Relaxed structures from a DFT study of C on Ga's site at the Ga core of the Frank partial of vacancy type in GaAs (F-43m)

They can include metastable forms and reference structures, such as a clean host or a free molecule. Learned potentials proposed many of the starting structures, and made any amorphous part.

The defect in the dipole's cell (As308CGa307, charge -1), relaxed in r2SCAN:
616
Lattice="21.3215 -21.2769 -1.8854 20.0624 21.2769 1.9412 0 0 16.0337" pbc="T T T"
Ga 26.289 -11.023 0.033
As 26.298 -8.565 0.043
Ga 28.544 -7.587 0.013
As 33.076 -7.452 0.026
Ga 7.868 -6.649 0.041
Ga 35.284 -6.27 0.033
As 28.532 -5.181 0.037
As 7.918 -4.177 0.029
Ga 30.588 -3.865 0.039
As 35.305 -3.755 0.013
Ga 10.282 -3.624 -0.032
Ga 3.355 -2.958 0.024
Ga 37.652 -2.86 0.029
As 3.497 -0.471 0.034
As 19.1 -18.351 0.073
Ga 21.484 -17.583 0.082
As 21.579 -15.118 0.067
Ga 23.935 -14.332 0.058
Ga 16.917 -14.131 0.072
As 23.97 -11.867 0.053
As 16.99 -11.66 0.067
Ga 19.337 -10.958 0.066
Ga 12.423 -10.43 0.075
As 19.38 -8.506 0.067
As 12.446 -7.969 0.089
Ga 21.704 -7.751 0.06
Ga 14.814 -7.403 0.061
As 21.719 -5.306 0.067
As 14.854 -4.968 0.067
Ga 24.021 -4.529 0.057
Ga 17.202 -4.333 0.078
As 24.12 -2.098 0.065
As 17.264 -1.912 0.108
Ga 19.585 -1.175 0.099
Ga 26.403 -1.247 0.056
Ga 12.706 -0.599 0.103
Ga 14.959 2.115 0.226
As 12.603 1.733 0.877
Ga 9.469 7.583 1.792
As 7.356 6.192 1.941
As 14.091 7.655 1.928
As 9.53 10.042 1.883
As 16.307 11.025 1.948
Ga 11.688 11.343 1.911
As 18.639 14.321 1.947
As 21.047 17.565 1.948
Ga 27.456 -14.276 2.037
As 27.476 -11.771 2.044
Ga 29.686 -10.591 2.022
As 29.768 -8.127 2.038
Ga 31.907 -6.752 2.032
Ga 27.442 -4.321 2.037
As 31.911 -4.261 2.045
As 4.508 -3.837 2.027
Ga 6.897 -3.17 2.031
Ga 34.103 -2.948 2.011
As 27.818 -1.897 2.003
As 7.174 -0.654 2.021
As 34.143 -0.367 1.954
Ga 4.812 0.318 2.016
Ga 38.946 0.444 2.028
As 4.966 2.821 2.006
As 32.123 3.234 2.03
Ga 7.372 3.613 2.017
Ga 34.463 3.961 2.005
Ga 20.82 5.306 2.042
As 34.623 6.462 2.003
As 20.84 7.744 2.002
Ga 30.103 7.82 2.008
Ga 23.153 8.481 2.007
Ga 16.336 8.585 1.967
As 30.119 10.286 1.999
As 23.187 10.924 1.986
Ga 25.529 11.598 1.99
Ga 18.612 11.867 1.964
As 25.565 14.046 1.975
Ga 20.978 15.105 1.96
As 22.677 -18.407 2.092
Ga 17.921 -17.507 2.075
As 25.116 -15.141 2.065
As 18.056 -15.024 2.071
Ga 20.416 -14.279 2.072
As 20.481 -11.812 2.067
As 13.518 -11.394 2.065
Ga 22.818 -11.032 2.059
Ga 15.875 -10.75 2.069
As 22.856 -8.57 2.06
As 15.917 -8.291 2.074
Ga 25.166 -7.732 2.052
As 8.961 -7.579 2.051
Ga 18.267 -7.632 2.072
Ga 11.311 -6.975 2.061
As 25.183 -5.276 2.055
As 18.308 -5.191 2.081
As 11.328 -4.489 2.069
Ga 20.626 -4.449 2.077
Ga 13.738 -4.121 2.07
As 20.732 -2.01 2.09
As 13.712 -1.725 2.082
Ga 23.056 -1.249 2.1
Ga 16.091 -1.08 2.092
Ga 31.746 0.538 2.126
As 23.087 1.18 2.106
As 16.26 1.313 2.101
Ga 25.426 1.974 2.112
Ga 18.527 2.091 2.075
As 25.285 4.369 2.054
As 18.533 4.522 2.055
Ga 27.651 4.802 2.109
Ga 13.991 5.262 2.134
As 27.738 7.269 2.052
As 11.566 4.749 2.542
As 12.748 1.496 3.393
Ga 30.196 -1.263 3.466
As 10.846 6.89 3.666
Ga 12.896 8.284 3.91
As 12.891 10.716 3.925
As 15.151 14.247 3.935
Ga 17.468 15.128 3.948
As 17.507 17.595 3.933
Ga 19.872 18.397 3.947
As 19.97 20.875 3.936
Ga 26.285 -11.001 4.047
As 12.45 -7.953 4.041
Ga 28.542 -7.475 4.029
As 33.076 -7.457 4.038
As 35.288 -3.748 4.037
Ga 30.564 -3.63 4.017
Ga 3.356 -2.962 4.023
Ga 37.638 -2.859 4.049
As 3.503 -0.476 3.995
As 37.707 -0.363 4.035
Ga 1.161 0.395 3.985
Ga 35.341 0.477 3.983
Ga 15.045 2.109 4.036
As 8.554 2.615 4.046
As 35.609 3.018 4.001
Ga 3.745 3.655 3.991
Ga 31.082 4.299 4.012
As 31.139 6.81 4.007
Ga 33.516 7.404 4.004
As 24.263 7.628 4.014
As 17.436 7.779 3.993
Ga 26.607 8.266 3.986
Ga 19.731 8.587 4.007
As 26.642 10.7 3.986
As 19.748 11.035 3.977
Ga 29.018 11.235 3.995
Ga 15.132 11.773 3.951
Ga 22.074 11.798 3.985
As 22.121 14.254 3.969
Ga 24.476 14.965 3.981
As 19.102 -18.35 4.083
Ga 21.488 -17.583 4.095
As 21.58 -15.117 4.078
Ga 23.936 -14.329 4.071
Ga 16.937 -14.109 4.068
As 23.971 -11.86 4.064
As 17.004 -11.642 4.07
Ga 19.352 -10.941 4.069
Ga 12.434 -10.411 4.051
As 19.399 -8.486 4.072
As 26.313 -8.532 4.053
Ga 21.727 -7.724 4.065
Ga 14.814 -7.382 4.083
Ga 7.862 -6.644 4.055
Ga 35.281 -6.263 4.053
As 21.764 -5.269 4.073
As 28.545 -5.055 4.06
As 14.844 -4.943 4.096
Ga 24.076 -4.459 4.065
Ga 17.196 -4.33 4.082
As 7.905 -4.169 4.06
As 24.277 -2.007 4.087
As 17.256 -1.91 4.075
Ga 19.573 -1.171 4.069
Ga 26.641 -1.136 4.078
Ga 12.713 -0.79 4.14
Ga 8.249 0.111 4.147
As 29.904 1.039 4.056
As 19.568 1.261 4.1
Ga 21.867 2.02 4.057
As 15.167 4.503 4.095
As 21.901 4.454 4.056
Ga 24.201 5.202 4.071
Ga 17.428 5.346 4.056
Ga 10.273 -3.648 4.175
As 26.573 1.301 4.25
Ga 11.029 3.093 4.256
As 28.637 3.916 4.259
As 10.356 -1.228 4.816
C 28.326 2.033 4.936
Ga 31.735 0.937 5.822
Ga 9.554 7.345 5.789
As 9.597 9.894 5.834
As 33.992 -0.319 5.945
As 7.346 6.156 5.902
As 13.992 7.524 5.944
Ga 11.689 11.328 5.927
Ga 27.491 -14.296 6.047
As 27.489 -11.786 6.037
Ga 29.713 -10.635 5.954
As 29.773 -8.153 6.002
Ga 31.882 -6.733 6.018
As 31.865 -4.222 6.019
As 4.474 -3.854 6.037
Ga 34.042 -2.934 6.017
Ga 4.667 0.338 6.025
Ga 38.95 0.444 6.037
As 4.951 2.823 5.994
As 32.172 3.424 6.033
Ga 7.374 3.606 6.016
Ga 34.542 4.01 6.006
As 34.644 6.498 6.011
As 27.698 7.484 6.023
As 20.853 7.736 6.009
Ga 30.103 7.855 5.998
Ga 16.248 8.516 5.987
Ga 23.162 8.487 6.016
As 30.13 10.315 5.998
As 23.187 10.926 5.994
As 16.283 10.978 5.963
Ga 25.534 11.578 5.998
Ga 18.592 11.843 5.977
As 25.565 14.032 5.988
As 18.63 14.305 5.958
Ga 20.971 15.096 5.969
As 21.046 17.558 5.954
As 22.69 -18.406 6.102
Ga 17.926 -17.502 6.083
As 25.135 -15.142 6.072
As 18.05 -15.018 6.077
Ga 20.41 -14.279 6.078
As 20.475 -11.814 6.074
As 13.537 -11.325 6.071
Ga 22.809 -11.037 6.066
Ga 15.898 -10.735 6.075
As 22.843 -8.58 6.07
As 15.93 -8.29 6.075
Ga 25.15 -7.75 6.057
As 8.977 -7.584 6.056
Ga 18.274 -7.628 6.076
Ga 11.362 -7.102 6.073
As 25.15 -5.305 6.075
As 18.303 -5.193 6.081
As 11.415 -4.672 6.082
Ga 20.619 -4.455 6.071
Ga 27.403 -4.381 6.091
Ga 13.751 -4.018 6.102
Ga 6.841 -3.172 6.061
As 20.688 -2.022 6.073
As 13.861 -1.573 6.147
Ga 23.012 -1.263 6.061
Ga 16.211 -1.038 6.095
As 6.926 -0.639 6.082
As 22.91 1.166 6.07
As 16.062 1.365 6.142
Ga 25.156 1.951 6.12
Ga 18.396 2.107 6.091
As 25.286 4.374 6.083
As 18.501 4.534 6.082
Ga 13.897 5.075 6.082
Ga 27.601 5.106 6.114
Ga 20.798 5.294 6.061
As 27.664 -1.972 6.165
As 12.107 3.432 6.394
Ga 28.46 1.923 7.047
As 10.387 -1.191 7.342
Ga 29.555 -1.661 7.805
As 10.701 6.872 7.844
As 30.404 0.579 7.86
Ga 12.831 8.207 7.941
As 12.875 10.667 7.935
As 15.147 14.24 7.947
As 17.509 17.596 7.943
As 19.992 20.878 7.945
Ga 26.29 -11.023 8.048
Ga 28.551 -7.587 8.034
As 33.062 -7.432 8.029
As 7.921 -4.178 8.046
As 35.271 -3.721 8.033
Ga 10.285 -3.624 7.984
Ga 3.358 -2.96 8.043
Ga 37.629 -2.848 8.049
As 37.663 -0.353 8.021
Ga 8.337 0.207 7.961
Ga 1.159 0.396 8.022
Ga 35.276 0.501 7.973
As 26.37 1.141 8.043
As 8.585 2.825 8.044
As 35.607 3.03 8.013
Ga 3.766 3.657 7.998
As 28.72 4.126 8.023
Ga 31.116 4.491 7.997
As 31.201 6.944 8.013
Ga 33.568 7.483 8.011
As 24.257 7.64 8.035
As 17.446 7.777 7.989
Ga 19.739 8.583 8.004
As 26.638 10.707 8.02
As 19.75 11.03 7.984
Ga 29.014 11.234 8.005
Ga 15.113 11.757 7.959
Ga 22.074 11.793 7.996
As 22.114 14.247 7.978
Ga 24.464 14.953 7.986
Ga 17.465 15.126 7.958
Ga 19.879 18.4 7.956
As 19.1 -18.349 8.087
Ga 21.487 -17.582 8.097
As 21.578 -15.117 8.081
Ga 23.935 -14.332 8.073
Ga 16.939 -14.111 8.083
As 23.97 -11.867 8.066
As 16.999 -11.644 8.083
Ga 19.344 -10.953 8.08
Ga 12.433 -10.413 8.09
As 26.301 -8.565 8.055
As 19.38 -8.503 8.082
As 12.45 -7.956 8.104
Ga 21.702 -7.753 8.076
Ga 14.819 -7.396 8.076
Ga 7.872 -6.65 8.059
Ga 35.27 -6.247 8.052
As 21.708 -5.31 8.082
As 28.544 -5.182 8.067
As 14.854 -4.963 8.08
Ga 24.006 -4.533 8.079
Ga 17.201 -4.332 8.088
Ga 30.58 -3.814 8.067
As 24.054 -2.101 8.109
As 17.256 -1.912 8.111
Ga 26.315 -1.255 8.053
Ga 19.573 -1.176 8.092
Ga 12.709 -0.601 8.117
As 3.499 -0.473 8.053
As 19.564 1.256 8.072
Ga 21.857 2.018 8.087
As 15.11 4.518 8.127
As 21.897 4.453 8.069
Ga 24.186 5.218 8.065
Ga 17.385 5.347 8.093
Ga 26.601 8.277 8.056
Ga 14.962 2.113 8.243
Ga 10.726 4.367 8.161
As 12.607 1.731 8.896
Ga 9.469 7.585 9.802
Ga 31.77 1.019 9.913
As 14.093 7.653 9.945
As 9.53 10.045 9.888
Ga 11.683 11.356 9.921
Ga 29.688 -10.615 10.033
Ga 31.899 -6.774 10.05
As 4.513 -3.841 10.046
Ga 6.901 -3.171 10.048
Ga 34.047 -2.929 10.034
As 7.179 -0.655 10.037
As 33.994 -0.3 9.982
Ga 4.818 0.318 10.03
Ga 38.923 0.447 10.028
As 4.968 2.821 10.021
As 32.134 3.485 10.012
Ga 7.374 3.614 10.032
Ga 34.528 4.018 10.012
As 7.357 6.194 9.954
As 34.644 6.507 10.018
As 27.724 7.351 10.033
As 20.841 7.743 10.025
Ga 30.101 7.861 10.026
Ga 23.153 8.489 10.037
Ga 16.338 8.581 9.988
As 30.125 10.317 10.015
As 23.187 10.929 10.009
As 16.31 11.022 9.968
Ga 25.53 11.601 10.017
Ga 18.615 11.864 9.984
As 25.568 14.048 9.996
As 18.642 14.319 9.966
Ga 20.98 15.103 9.98
As 21.05 17.563 9.966
As 22.677 -18.408 10.106
Ga 17.926 -17.502 10.089
As 25.114 -15.144 10.081
As 18.056 -15.02 10.087
Ga 20.416 -14.282 10.088
Ga 27.455 -14.282 10.051
As 20.477 -11.818 10.083
As 27.473 -11.78 10.059
As 13.546 -11.347 10.084
Ga 22.813 -11.043 10.074
Ga 15.898 -10.726 10.088
As 22.843 -8.586 10.076
As 15.923 -8.274 10.092
As 29.767 -8.156 10.054
Ga 25.154 -7.759 10.064
As 8.964 -7.578 10.073
Ga 18.27 -7.628 10.088
Ga 11.313 -6.973 10.08
As 25.155 -5.31 10.073
As 18.295 -5.191 10.097
As 11.33 -4.488 10.087
Ga 20.609 -4.457 10.09
Ga 27.414 -4.371 10.061
As 31.893 -4.27 10.059
Ga 13.739 -4.121 10.088
As 20.666 -2.019 10.104
As 27.703 -1.942 10.058
As 13.713 -1.725 10.098
Ga 22.963 -1.247 10.108
Ga 16.092 -1.082 10.107
As 22.992 1.182 10.084
As 16.259 1.311 10.123
Ga 25.303 1.966 10.071
Ga 18.525 2.09 10.101
As 25.287 4.37 10.065
As 18.529 4.52 10.079
Ga 27.635 4.914 10.065
Ga 20.813 5.305 10.072
Ga 13.992 5.26 10.153
As 11.567 4.75 10.556
As 12.751 1.497 11.414
As 10.844 6.891 11.679
Ga 29.525 -1.694 11.926
Ga 12.894 8.286 11.921
As 12.888 10.719 11.933
As 15.148 14.253 11.943
As 17.503 17.6 11.942
As 19.956 20.877 11.944
Ga 28.52 -7.571 12.048
As 33.08 -7.468 12.049
As 35.286 -3.735 12.035
Ga 3.358 -2.961 12.037
Ga 26.36 -1.246 12.042
As 3.505 -0.476 12.005
As 37.692 -0.356 12.031
Ga 1.162 0.395 11.99
As 30.507 0.507 11.965
Ga 35.325 0.503 11.988
As 35.604 3.036 12.019
Ga 3.745 3.654 12.006
As 31.207 6.929 12.031
Ga 33.573 7.467 12.031
As 24.271 7.622 12.036
As 17.439 7.775 12.013
Ga 26.616 8.261 12.025
Ga 19.734 8.584 12.03
As 26.646 10.697 12.013
As 19.751 11.032 11.997
Ga 29.021 11.236 12.023
Ga 15.129 11.776 11.964
Ga 22.076 11.798 12.009
As 22.125 14.253 11.988
Ga 24.48 14.961 12.004
Ga 17.466 15.132 11.962
Ga 19.87 18.4 11.96
As 19.099 -18.35 12.098
Ga 21.485 -17.587 12.11
As 21.574 -15.122 12.096
Ga 23.93 -14.34 12.089
Ga 16.936 -14.118 12.092
As 23.96 -11.875 12.082
As 16.998 -11.651 12.089
Ga 19.343 -10.956 12.089
Ga 26.274 -11.031 12.065
Ga 12.436 -10.408 12.076
As 26.286 -8.573 12.071
As 19.381 -8.505 12.09
As 12.449 -7.95 12.062
Ga 21.704 -7.756 12.083
Ga 14.814 -7.381 12.104
Ga 7.863 -6.647 12.077
Ga 35.279 -6.261 12.059
As 21.714 -5.312 12.091
As 28.507 -5.177 12.066
As 14.841 -4.943 12.116
Ga 24.016 -4.541 12.081
Ga 17.192 -4.331 12.104
As 7.906 -4.171 12.079
Ga 30.56 -3.859 12.064
Ga 37.639 -2.852 12.056
As 24.089 -2.108 12.1
As 17.241 -1.911 12.101
Ga 19.551 -1.17 12.1
As 26.379 1.142 12.085
As 19.57 1.261 12.129
Ga 21.87 2.019 12.094
Ga 15.05 2.107 12.062
As 8.555 2.615 12.062
As 28.728 4.117 12.086
As 15.167 4.501 12.115
As 21.913 4.453 12.078
Ga 31.119 4.471 12.052
Ga 24.22 5.192 12.092
Ga 17.428 5.342 12.081
Ga 10.274 -3.65 12.194
Ga 12.716 -0.791 12.159
Ga 8.251 0.111 12.163
Ga 11.029 3.095 12.272
As 10.358 -1.229 12.835
Ga 28.601 1.814 12.799
Ga 9.555 7.336 13.806
As 7.344 6.153 13.918
As 9.597 9.883 13.852
Ga 11.688 11.316 13.939
Ga 29.717 -10.653 13.978
As 29.777 -8.178 14.026
Ga 31.902 -6.777 14.047
Ga 34.082 -2.958 14.044
As 34.132 -0.349 14.01
Ga 4.665 0.339 14.039
Ga 38.967 0.445 14.036
Ga 31.939 0.863 13.958
As 4.949 2.823 14.01
As 32.149 3.4 14.032
Ga 7.373 3.604 14.033
Ga 34.521 4.001 14.033
As 34.644 6.494 14.035
As 13.989 7.526 13.957
As 20.859 7.73 14.03
Ga 30.115 7.85 14.049
Ga 16.246 8.516 14.001
Ga 23.171 8.479 14.037
As 30.135 10.311 14.029
As 23.191 10.92 14.015
As 16.282 10.978 13.974
Ga 25.541 11.562 14.03
Ga 18.59 11.844 13.991
As 25.569 14.022 14.012
As 18.63 14.306 13.969
Ga 20.971 15.097 13.984
As 21.048 17.559 13.965
As 22.687 -18.406 14.119
Ga 17.917 -17.505 14.102
As 25.133 -15.145 14.09
As 18.048 -15.023 14.1
Ga 20.407 -14.283 14.099
Ga 27.49 -14.302 14.066
As 20.472 -11.818 14.095
As 27.488 -11.795 14.058
As 13.531 -11.34 14.092
Ga 22.808 -11.041 14.087
Ga 15.89 -10.746 14.095
As 22.841 -8.583 14.088
As 15.924 -8.298 14.095
Ga 25.151 -7.754 14.077
As 8.975 -7.591 14.078
Ga 18.268 -7.635 14.097
Ga 11.359 -7.105 14.095
As 25.157 -5.306 14.085
As 18.295 -5.199 14.103
As 11.414 -4.675 14.103
Ga 20.61 -4.462 14.098
Ga 27.418 -4.371 14.076
As 31.902 -4.272 14.053
Ga 13.75 -4.019 14.124
As 4.473 -3.853 14.052
Ga 6.84 -3.171 14.078
As 20.664 -2.027 14.106
As 27.724 -1.946 14.052
Ga 22.977 -1.262 14.107
Ga 16.211 -1.038 14.126
As 6.925 -0.638 14.097
As 22.952 1.166 14.098
Ga 25.232 1.907 14.097
Ga 18.415 2.103 14.127
As 25.344 4.336 14.073
As 18.509 4.531 14.105
Ga 27.678 5.041 14.092
Ga 13.894 5.077 14.098
Ga 20.809 5.287 14.083
As 27.715 7.439 14.052
As 13.861 -1.573 14.17
As 16.075 1.366 14.17
As 12.104 3.434 14.409
Ga 28.633 1.798 15.269
As 10.384 -1.191 15.362
Ga 29.585 -1.688 15.9
As 10.699 6.869 15.865
As 17.515 17.596 15.947
As 20.004 20.878 15.948
As 37.743 -0.366 16.036
Ga 8.334 0.207 15.979
Ga 1.158 0.397 16.037
As 30.578 0.486 15.952
Ga 35.394 0.487 16.021
As 35.606 3.021 16.036
Ga 3.764 3.654 16.016
Ga 24.224 5.189 16.05
As 31.209 6.873 16.045
Ga 33.559 7.465 16.039
As 24.269 7.616 16.049
As 17.444 7.779 16.004
Ga 12.829 8.204 15.956
Ga 19.737 8.584 16.017
As 12.874 10.663 15.951
As 26.645 10.667 16.048
As 19.748 11.031 15.998
Ga 29.013 11.226 16.03
Ga 15.112 11.755 15.968
Ga 22.072 11.793 16.011
As 15.149 14.237 15.951
As 22.113 14.247 15.993
Ga 24.463 14.954 16.002
Ga 17.467 15.126 15.968
Ga 19.884 18.401 15.965
As 26.428 1.141 16.081
As 19.609 1.257 16.105
Ga 21.921 2.01 16.128
As 8.583 2.825 16.062
As 28.744 4.079 16.075
As 21.924 4.445 16.083
Ga 31.15 4.387 16.096
As 15.108 4.52 16.142
Ga 17.383 5.349 16.109
Ga 26.622 8.22 16.09
Ga 10.725 4.364 16.181
